Simulation summary

Compound, Space group, System, Method, Remark, Result
L11 CuPt, R-3m, -, rSCAN, -, D(E) averaged from about 0.2 eV below to about 0.2 eV above EF 0.400 states/eV per atom; mean Fermi velocity ⟨vF⟩ 7.876 10⁵ m/s
rhombohedral ZnSnS2, No. 166, -, WC, doubtful, D(E) averaged from about 0.2 eV below to about 0.2 eV above EF 0.074 states/eV per atom
hexagonal Fe7Mn, No. 187, -, DFT-PBEsol, -, D(E) averaged from about 0.2 eV below to about 0.2 eV above EF 1.197 states/eV per atom
monoclinic NbMoSe4, No. 8, -, DFT (LDA), -, D(E) averaged from about 0.2 eV below to about 0.2 eV above EF 0.600 states/eV per atom
VSnS4, Cmmm, at 2 GPa, DFT-PBEsol, -, D(E) averaged from about 0.2 eV below to about 0.2 eV above EF 0.372 states/eV per atom; spin polarization P close to the Fermi level 61.59 %; largest atomic spin magnetic moment 1.083 μB
trigonal MnFe2, No. 164, -, DFT-PBE, -, D(E) averaged from about 0.2 eV below to about 0.2 eV above EF 1.225 states/eV per atom; mean Fermi velocity ⟨vF⟩ 2.768 10⁵ m/s; spin polarization P close to the Fermi level 51.79 %; largest atomic spin magnetic moment 2.087 μB
millerite (nickel(II) sulfide), No. 160, -, RPBE, -, D(E) averaged from about 0.2 eV below to about 0.2 eV above EF 0.518 states/eV per atom
CuBi2S4, -, "sheet, using the MnBi2S4 cell parameters", WC, -, D(E) averaged from about 0.2 eV below to about 0.2 eV above EF 0.531 states/eV per atom
hexagonal SnGe, No. 187, +3% isotropic strain within the (11-20) plane, DFT-PBEsol, -, D(E) averaged from about 0.2 eV below to about 0.2 eV above EF 0.085 states/eV per atom; strain energy per atom 16.67 meV/atom; mean biaxial stress (tension positive) 3.075 GPa
rhombohedral PbZnTe2, No. 166, using the SnZnTe2 cell parameters, DFT-PBE, -, D(E) averaged from about 0.2 eV below to about 0.2 eV above EF 0.188 states/eV per atom; mean Fermi velocity ⟨vF⟩ 5.863 10⁵ m/s
NbN, Fm-3m, -, DFT-r2SCAN, -, D(E) averaged from about 0.2 eV below to about 0.2 eV above EF 0.475 states/eV per atom; mean Fermi velocity ⟨vF⟩ 8.495 10⁵ m/s; ΔE relative to I41md 194.9 meV/atom
NbMoN2, R-3m, -, DFT-PBEsol, -, D(E) averaged from about 0.2 eV below to about 0.2 eV above EF 0.642 states/eV per atom; mean Fermi velocity ⟨vF⟩ 5.544 10⁵ m/s
simple cubic bismuth, No. 221, -, DFT-PBE, -, D(E) averaged from about 0.2 eV below to about 0.2 eV above EF 0.591 states/eV per atom; mean Fermi velocity ⟨vF⟩ 15.94 10⁵ m/s
C11b molybdenum digermanide, -, -1% isotropic strain within the (001) plane, DFT-r2SCAN, -, D(E) averaged from about 0.2 eV below to about 0.2 eV above EF 0.171 states/eV per atom; mean Fermi velocity ⟨vF⟩ 4.204 10⁵ m/s; strain energy per atom 4.070 meV/atom; mean biaxial stress (tension positive) -4.200 GPa
monoclinic Bi7As3, No. 8, -1% isotropic strain within the (010) plane, DFT-PBE, doubtful, D(E) averaged from about 0.2 eV below to about 0.2 eV above EF 0.139 states/eV per atom
TiNb3Al2C2, P3m1, +1.2% biaxial strain in the (0001) plane, DFT (LDA), -, D(E) averaged from about 0.2 eV below to about 0.2 eV above EF 0.406 states/eV per atom
B2 TaRu, No. 221, -, DFT-PBE, -, D(E) averaged from about 0.2 eV below to about 0.2 eV above EF 1.514 states/eV per atom; mean Fermi velocity ⟨vF⟩ 3.306 10⁵ m/s
orthorhombic TaRhIrCo, No. 47, -, DFT-PBE, -, D(E) averaged from about 0.2 eV below to about 0.2 eV above EF 0.617 states/eV per atom; mean Fermi velocity ⟨vF⟩ 4.033 10⁵ m/s
orthorhombic La2ZnGe3Si3, No. 38, -, DFT-PBEsol, -, D(E) averaged from about 0.2 eV below to about 0.2 eV above EF 0.292 states/eV per atom
Cr2WMoN4, Cm, +2.4% biaxial strain in the (100) plane, LAK, -, D(E) averaged from about 0.2 eV below to about 0.2 eV above EF 0.569 states/eV per atom; mean biaxial stress (tension positive) 11.95 GPa
Ag6InSn, P4/mmm, +2% uniaxial strain along [001], DFT-PBEsol, -, D(E) averaged from about 0.2 eV below to about 0.2 eV above EF 0.303 states/eV per atom; strain energy per atom 0.715 meV/atom; uniaxial stress σ (positive in tension) 0.692 GPa
trigonal Sn3SiC2, No. 156, using the Ge3SiC2 cell parameters, TPSS, doubtful, D(E) averaged from about 0.2 eV below to about 0.2 eV above EF 0.258 states/eV per atom
A15 Nb3Sn, Pm-3n, -, DFT (LDA), -, D(E) averaged from about 0.2 eV below to about 0.2 eV above EF 1.537 states/eV per atom
hexagonal tantalum carbide, No. 187, using the TaN cell parameters, DFT-PBEsol, -, D(E) averaged from about 0.2 eV below to about 0.2 eV above EF 0.715 states/eV per atom; mean Fermi velocity ⟨vF⟩ 4.189 10⁵ m/s